HISS predicts that a (11-20) film of KZnP (thickness: approx. 10 Å, indexing: ordered cell, substitution: Cs for outermost K) has a valence band maximum below the vacuum level of 3.69 eV. r2SCAN+D3(BJ)-ATM predicts that the (100) facet of NaAlSe2 in No. 140 (11.3 Å slab) has a valence band maximum below the vacuum level of 6.39 eV. vdW-DF2 predicts that the (100) facet of Y2Sc3GaN6 in No. 12 (6.9 Å slab) has a valence band maximum below the vacuum level of 3.41 eV. HSE06+D3 predicts that a sheet of H2HgNCl in No. 51 (2L) has a valence band maximum below the vacuum level of 8.61 eV. HSE06 gives a sheet of TiSn2Pt2Se10 a valence band maximum below the vacuum level of 6.13 eV. HSE06 gives the (110) facet of K3BAs2 in No. 15 (12.6 Å slab) a valence band maximum below the vacuum level of 3.19 eV. PBEsol+D3(BJ) predicts that the (010) facet of Ba4SbBr5 in No. 12 (9.8 Å slab) has a valence band maximum below the vacuum level of 4.12 eV. PBEsol predicts that the (010) facet of InAl4PAs4 in No. 8 (6.1 Å slab) has a valence band maximum below the vacuum level of 5.35 eV. r2SCAN gives the (010) surface of CdHg2Zn2Te5 in R3m (8.9 Å film) a valence band maximum below the vacuum level of 5.37 eV. PBEsol+D3(BJ) gives the (100) facet of InGa2As2Sb in No. 44 (6.3 Å slab) a valence band maximum below the vacuum level of 4.80 eV. PBEsol+D3 predicts that the (010) surface of Ag2TeS3 in Cc (17.0 Å film) has a valence band maximum below the vacuum level of 5.07 eV. PBEsol gives a (101) film of BaCaAsF (thickness: approx. 8 Å, indexing: ordered cell, substitution: Pb for outermost Ca) a valence band maximum below the vacuum level of 3.78 eV. r2SCAN+SOC predicts that the (11-20) facet of InBiTe2 in No. 160 (6.6 Å slab) has a valence band maximum below the vacuum level of 4.59 eV. mBEEF predicts that In_Al in a sheet of MgAl2Se4 (1 in every 8 substituted) has a valence band maximum below the vacuum level of 5.50 eV. r2SCAN predicts that the (11-20) surface of TiMo2SiC4 in P3m1 (8.3 Å film) has a valence band maximum below the vacuum level of 4.23 eV. HISS gives the (100) facet of In2Ga3As2Sb3 in No. 44 (8.6 Å slab) a valence band maximum below the vacuum level of 5.12 eV.